Computed values

optB88-vdW//rev-vdW-DF2 gives the reaction Ru(EtCp)(dmpd)* → Ru(dmpd)* + (EtCp)* on Ru(0001) precovered with 5.0 H per nm² (1.59 nm² cell, dmpd: 2,4-dimethylpentadienyl) (remark: the same calculation in rev-vdW-DF2 missed its lab check on clean surfaces' barriers; the search may have missed a lower arrangement of the layer; DFT didn't follow the whole path; the saddle is mainly another motion than the bond's breaking) a forward activation barrier from the adsorbed reactant of 1.14 eV.